Simulation summary

## BaMg3Al2Si2O10F2 (space group C2)
hybrid DFT (HSE06) results
net magnetization: 0.00 μ_B/atom